DFT results

Crystal, Symmetry, Method, Result
NiRhCuGe, F-43m, DFT (r2SCAN), "3d-projected electron count per Ni site in the occupied bands 9.0; nickel 3d band centre (filled states only, Fermi level at zero) -2.04 eV; 4d-projected electron count per Rh site in the occupied bands 8.5; rhodium 4d band centre (filled states only, Fermi level at zero) -3.24 eV; 3d-projected electron count per Cu site in the occupied bands 9.7; copper 3d band centre (filled states only, Fermi level at zero) -3.08 eV"
C7H9LiO9S, P-1, r2SCAN+rVV10 shifted to the HSE06 gap, "n(589 nm) at 13° from the a axis 1.53; RI (λ = 589 nm, close to the ac-plane normal) 1.80; refractive index at 25° from [001] at a wavelength of 589 nm 1.99"
manganese chromium niobium oxide Mn3Cr3Nb2O16, "P1, No. 1", r2SCAN+U shifted to the HSE06 gap, "refractive index at 8° from [001] at a wavelength of 589 nm 2.40; n (λ = 589 nm, E nearly ⊥ bc) 2.61; refractive index n at 7° from [010] (λ = 589 nm) 3.36"
C12H14BrCuN2, "P-1, No. 2", r2SCAN+rVV10, shortest H–C bond length 1.08 Å; shortest N–C bond length 1.34 Å; nearest-neighbour C–C distance 1.38 Å; shortest N–Cu bond length 1.92 Å; shortest Cu–Br bond length 2.52 Å